DFT results

At the PBEsol on HSE06 geometries level, B on C's site next to Ge on Si's site in 4H-SiC [P63mc] (4H polytype, charge 0, spin 1/2, on the hexagonal site of Si and the quasi-cubic site of C, about C1 symmetry, nucleus: C with 4 Si at 1.89 to 1.90 Å, 3.04 Å from the atom with the most spin) shows a ¹³C isotropic hyperfine parameter a$_{iso}$ of 11.4 MHz, a b(¹³C) (where A∥ = a + 2b) of 9.75 MHz and a spin-up minus spin-down electron count in the atom's Voronoi cell of 0.091 electrons.
At the PBEsol on HSE06 geometries level, $\mathrm{Ni_{C}}$ in cubic diamond (C) (charge +1, spin 1/2, about C2v symmetry, nucleus: C with 4 C at 1.52 to 1.55 Å, 3.91 Å from the atom with the most spin, mean of 2 alike) shows a ¹³C isotropic hyperfine parameter a$_{iso}$ of 21.1 MHz, a b(¹³C) (where A∥ = a + 2b) of 3.88 MHz and a spin-up minus spin-down electron count in the atom's Voronoi cell of 0.029 electrons.